At the HSE03 level, the (11-20) surface of Sr2PdAl in R3m (8.7 Å film) shows a workfunction of 2.92 eV. At the r2SCAN level, a (100)-oriented surface of SrIr2Si2 in P4/nmm (film thickness 6.2 Å) shows a workfunction of 3.72 eV. According to PBEsol, a (100) surface slab of CuZn2Al (≈9-Å-thick layer with the outermost Al substituted by Au, indices in the ordered crystal's lattice basis) has a workfunction of 4.81 eV. At the MS-PBEl level, the (10-11) surface of Zr3O2 in R-3c (11.5 Å film) shows a workfunction of 2.74 eV. According to PBEsol, a (001)-oriented surface of NaMoF6 in Fm-3m (film thickness 8.3 Å) has a workfunction of 5.54 eV. According to PBEsol, a (100)-oriented surface of BaNi2Ga2 in I4/mmm (film thickness 8.3 Å) has a workfunction of 3.34 eV. According to r2SCAN, a (111)-oriented surface of VPd3 in Pm-3m (film thickness 4.4 Å) has a workfunction of 4.83 eV. According to r2SCAN, the (110) surface of NiCuAl2 in Fm-3m (6.2 Å film) has a workfunction of 4.76 eV. According to PBEsol, a (010)-oriented surface of La2PtSn2 in C2/m (film thickness 4.6 Å) has a workfunction of 2.93 eV. At the HSE06 level, a (10-10)-oriented surface of TaIrCo in P6_3/mmc (film thickness 14.6 Å) shows a workfunction of 3.80 eV. At the BEEF-vdW level, the (100) surface of CaCo2P2 in P4/nmm (3.8 Å film) shows a workfunction of 3.88 eV. According to PBEsol, the (10-10) surface of LuCuIn in P-62m (6.3 Å film) has a workfunction of 3.50 eV. According to r2SCAN+SOC, a (110)-oriented surface of L21 ZrNi2Ga (film thickness 4.3 Å) has a workfunction of 3.79 eV. At the PBEsol level, a (11-20)-oriented surface of Ti4Co3Pd in R-3m (film thickness 6.3 Å) shows a workfunction of 4.13 eV. At the HSE06+D3(BJ) level, a sheet of Hf2TiTe6 in R-3 (2 layers) shows a workfunction of 4.78 eV. At the r2SCAN level, the (11-20) surface of AgCu3Al2 in P3m1 (4.1 Å film) shows a workfunction of 4.54 eV.